Computed values

DFT-PBEsol gives Rb₂TeAt₆ (I4/m, No. 87) (remark: without LO-TO splitting) a highest Γ-point phonon frequency of 142 cm⁻¹.
DFT-PBEsol predicts that Ti₂Pt (I4/mmm, No. 139) (remark: without LO-TO splitting) has a highest Γ-point phonon frequency of 327 cm⁻¹.
DFT-PBEsol gives Ag4Al (I4/m) (remark: without LO-TO splitting) a highest Γ-point phonon frequency of 197 cm⁻¹.
EAM (force field) gives PtAu₅Cu₆ (Immm, No. 71) (remark: without LO-TO splitting) a highest Γ-point phonon frequency of 204 cm⁻¹.
PET-MAD-S 1.6 (machine-learned potential) predicts that NiAs-type NiPo (remark: without LO-TO splitting) has a highest Γ-point phonon frequency of 158 cm⁻¹.
DFT-PBEsol predicts that ordered Hg₀.₇₅Zn₀.₂₅Se₀.₅Te₀.₅ (R3m, No. 160) (remark: without LO-TO splitting) has a highest Γ-point phonon frequency of 179 cm⁻¹.
DFT-PBEsol gives Ag₃Cu₂Al₃ (R3m, No. 160) (remark: without LO-TO splitting) a highest Γ-point phonon frequency of 322 cm⁻¹.
Stillinger-Weber (force field) predicts that ordered Cd₀.₆Zn₀.₄S₀.₂Se₀.₈ (R3m, No. 160) (remark: without LO-TO splitting) has a highest Γ-point phonon frequency of 369 cm⁻¹.